First-principles data

- FeCoAl (P3m1), neutral Fe vacancy (VFe) (8-fold site), 36-atom cell, from the pure elements: r2SCAN meta-GGA E_form 1.78 eV
- Y8SbAs3Te4 (R-3m), neutral Te vacancy (VTe) (site 1 of 2), 32-atom cell, from the pure elements: r2SCAN+SOC (remark: doubtful: it includes the strain energy of another functional's geometry) E_form 3.84 eV
- CdHgSSe (P3m1), neutral Se vacancy (site 2 of 3), 36-atom cell, from the pure elements: DFT (PBEsol) E_form 1.66 eV
- Ta3Sn (P4/mmm), neutral Sn vacancy (VSn), 32-atom cell, Ta-rich: r2SCAN meta-GGA E_form 3.09 eV